DFT results

ωB97X-D3(BJ) run on gas-phase ligand transfer Nb(N(CH3)2)5 + BH3 -> NbH(N(CH3)2)4 + BH2N(CH3)2 finished: singlet TS entropy with respect to the isolated reactants (step 2 of 2, 298 K, 1 bar) = -153.1 J/(mol K), zero-point vibrational energy (ZPVE) of the transition state relative to the separated reactants for singlet step 2 of 2 = 15.1 kJ/mol
ωB97X-D3(BJ) run on gas-phase silylation Rh(hfac)(CO)2 + SiH2Cl2 → Rh(SiHCl2)(CO)2 + Hhfac, Hhfac: hexafluoroacetylacetone (enol), hfac: hexafluoroacetylacetonate finished: singlet TS entropy with respect to the isolated reactants (step 2 of 2, 298 K, 1 bar) = -162.3 J/(mol K), zero-point vibrational energy (ZPVE) of the transition state relative to the separated reactants for singlet step 2 of 2 = -4.3 kJ/mol
ωB97X-D3(BJ) run on homogeneous gas reaction in which TaBr5 and BCl3 swap ligands to yield TaBr4Cl and BBrCl2 finished: singlet TS entropy with respect to the isolated reactants (step 1 of 2, 298 K, 1 bar) = -166.5 J/(mol K), zero-point vibrational energy (ZPVE) of the transition state relative to the separated reactants for singlet step 1 of 2 = 0.8 kJ/mol
ωB97X-D3(BJ) run on the gas-phase ligand exchange TiBr4 + Ga(CH3)3 → Ti(CH3)Br3 + Ga(CH3)2Br finished: singlet TS entropy with respect to the isolated reactants (step 1 of 2, 298 K, 1 bar) = -199.8 J/(mol K), zero-point vibrational energy (ZPVE) of the transition state relative to the separated reactants for singlet step 1 of 2 = 8.9 kJ/mol
ωB97X-D3(BJ) run on gas-phase oxygen atom transfer (OAT) reaction of Ir(CH2CHCH2)(CO)3 with N2O forming IrO(CH2CHCH2)(CO)3 and N2 finished: singlet TS entropy with respect to the isolated reactants (step 1 of 2, 298 K, 1 bar) = -128.0 J/(mol K), zero-point vibrational energy (ZPVE) of the transition state relative to the separated reactants for singlet step 1 of 2 = -7.9 kJ/mol
ωB97X-D3(BJ) run on the gas-phase ligand exchange Mo(N(CH3)2)4 + SiH2I2 → Mo(N(CH3)2)3I + SiH2IN(CH3)2 finished: singlet TS entropy with respect to the isolated reactants (step 2 of 2, 298 K, 1 bar) = -230.5 J/(mol K), zero-point vibrational energy (ZPVE) of the transition state relative to the separated reactants for singlet step 2 of 2 = 17.5 kJ/mol